DFT results

DFT-LDA gives a Se-on-S substitution (SeS) (next to 2 Cd, 1 Co and 1 Sb) in monoclinic CdCoSb₂S₂ (No. 6) (substituted fraction x = 1/8) a ΔE_sub of 0.38 eV. DFT (PBE) predicts that a F-on-O substitution (FO) (next to 1 Ga) in rhombohedral GaTlZnO₄ (No. 160) (substituted fraction x = 1/16) has a ΔE_sub of -1.07 eV. DFT-LDA predicts that a Cd-on-Ga substitution (CdGa) in trigonal ordered In₀.₅Ga₀.₅Se (No. 164) (-1.2% biaxial strain in the (0001) plane, 1/8 doping) (remark: doubtful: it includes the strain energy of another functional's geometry) has a ΔE_sub of 0.75 eV. r2SCAN meta-GGA predicts that a Sn-on-Ga substitution (SnGa) in orthorhombic AlGaNP (No. 25) (substituted fraction x = 1/8) (remark: doubtful: it includes the strain energy of another functional's geometry) has a ΔE_sub of 1.50 eV.